First-principles data

Calculations on the reaction O-AlMe2* + MeOH → O-AlMe(OMe)* + CH4 (co-reactant's ligand exchange; following O-H* + AlMe3 → O-AlMe2* + CH4; the grafted Al is bonded to one O and one OH of the surface) on hydroxylated α-cristobalite SiO2(101) (single silanols, 4.9 OH/nm²) (A_cell = 1.63 nm²) with r2SCAN+rVV10 yield a product bond length r(Al–O) for the newly formed bond of 1.73 angstrom and a product bond length r(H–O) for the newly formed bond of 0.97 angstrom.
Calculations on the reaction O-H* + AlMe3 → O-AlMe2* + CH4 (first ligand exchange) on GaN(0001) surface with OH on three out of every four top Ga atoms and H2O on the fourth (in-plane supercell area 1.05 nm²) with r2SCAN+rVV10 (remark: the polar slab has an unscreened field) yield a product-state bond length of the newly formed Al–O bond of 1.87 angstrom.
With r2SCAN+rVV10, we obtain for the reaction O-H* + AlCl3 → O-AlCl2* + HCl (first ligand exchange) on hydroxylated α-Al2O3(0001) surface with 5.1 nm⁻² terminal and 5.1 nm⁻² bridging OH (A_cell = 1.37 nm²) a product bond length r(Al–O) for the newly formed bond of 1.81 angstrom.